Crystal	Space group	System	Method	Result
rock salt MgSe	Fm-3m, no. 225	(111) in-plane biaxial strain of +1.2%	MACE-MPA-0 (machine-learned potential)	energy relative to the unstrained cell 2.463 meV/atom; mean in-plane stress, positive in tension 1.548 GPa
LaPb2NbO6	Amm2	+0.75% biaxial strain in the (001) plane	DFT (PBE)	energy relative to the unstrained cell 0.648 meV/atom; mean in-plane stress, positive in tension 0.830 GPa
ZrVW	Imma, no. 74	(001) in-plane biaxial strain of -0.5%	PET-MAD-S 1.6 (machine-learned potential)	energy relative to the unstrained cell 0.618 meV/atom; mean in-plane stress, positive in tension -1.136 GPa
CoVO4	Cmmm, no. 65	+2% (100) biaxial strain, out-of-plane dimension fixed	MACE-MPA-0 (machine-learned potential)	energy relative to the unstrained cell 8.041 meV/atom; mean in-plane stress, positive in tension 6.164 GPa
BaSrHfTiO6	Cm, no. 8	+2% strain applied along the [001] axis	r2SCAN meta-GGA	energy relative to the unstrained cell 4.239 meV/atom; uniaxial stress, positive in tension 5.325 GPa
Ti3B2Si	P63/mmc	-1.6% biaxial strain in the (0001) plane	CHGNet 0.3.0 (machine-learned potential)	energy relative to the unstrained cell 3.836 meV/atom; mean in-plane stress, positive in tension -2.630 GPa
W3S5Te	-	sheet, -0.75% biaxial strain in its plane	Stillinger-Weber (force field)	energy relative to the unstrained cell 1.490 meV/atom; mean in-plane stress, positive in tension -1.098 N/m
DyHf2Zr	Pmm2, no. 25	applied [010]–[100] shear of +4.5%	MACE-MPA-0 (machine-learned potential)	energy relative to the unstrained cell 6.563 meV/atom; shear stress 1.901 GPa
InGaAsSb	Pmm2	+1.5% biaxial strain in the (010) plane, other dimensions held	r2SCAN meta-GGA	energy relative to the unstrained cell 4.901 meV/atom; mean in-plane stress, positive in tension 1.832 GPa
WSeTe	-	sheet, -0.5% biaxial strain in its plane	DFT (PBEsol)	energy relative to the unstrained cell 0.808 meV/atom; mean in-plane stress, positive in tension -0.669 N/m
matlockite-type SrFBr	P4/nmm	-3% uniaxial strain along [110], other dimensions held	CHGNet 0.3.0+D3(BJ) (machine-learned potential)	energy relative to the unstrained cell 5.129 meV/atom; uniaxial stress, positive in tension -2.665 GPa
Hf5NbN6	P-3m1, no. 164	(0001) in-plane biaxial strain of +1%	PET-OMAD-S (machine-learned potential)	energy relative to the unstrained cell 2.940 meV/atom; mean in-plane stress, positive in tension 4.138 GPa